Calculations on a substitutional silicon impurity at the gallium site next to a substitutional lithium impurity at the zinc site (Si_Ga–Li_Zn) in monoclinic InGaZnO4 (indium gallium zinc oxide) [#10] (Ga and Zn ordered in rows, charge +1, spin 1/2, about C1 symmetry, nucleus: In with 6 O at 2.15 to 2.25 Å, 3.11 Å from the atom with the most spin) with HSE (remark: the isotropic part lacks core polarization) yield an indium-115 isotropic HFC constant of -14.8 MHz and a b(¹¹⁵In) (A∥ = a + 2b) of -0.54 MHz.
With PBEsol on HSE06 geometries, we obtain for a substitutional nitrogen impurity at the oxygen site next to a substitutional nitrogen impurity at the oxygen site (N_O–N_O) in cubic In2O3 (charge +3, spin 1/2, about C1 symmetry, nucleus: In with 5 O at 2.09 to 2.20 Å and 1 N at 2.45 Å, 3.25 Å from the atom with the most spin) (remark: the isotropic part lacks core polarization) an indium-115 isotropic HFC constant of 283 MHz and a b(¹¹⁵In) (A∥ = a + 2b) of 18.5 MHz.
With PBEsol on HSE06 geometries, we obtain for In on Si's site in diamond cubic Si [Fd-3m] (charge 0, spin 1/2, about Cs symmetry, nucleus: In with 4 Si at 2.52 to 2.60 Å, part of the defect, 2.6 Å from the atom with the most spin) (remark: the cell is far too small for this state; the isotropic part lacks core polarization) an indium-115 isotropic HFC constant of -25.6 MHz and a b(¹¹⁵In) (A∥ = a + 2b) of 29.4 MHz.
Calculations on a phosphorus vacancy defect (Vac_P) in zinc-blende InP (charge +2, spin 1/2, about C3v symmetry, nucleus: In with 4 P at 2.55 to 2.59 Å, 3.98 Å from the atom with the most spin, mean of 6 alike) with r²SCAN on HSE06 geometries (remark: this charge is never the stable one; the isotropic part lacks core polarization; in a test radical the isotropic part was over 25% off the all-electron value) yield an indium-115 isotropic HFC constant of 30.0 MHz and a b(¹¹⁵In) (A∥ = a + 2b) of 2.22 MHz.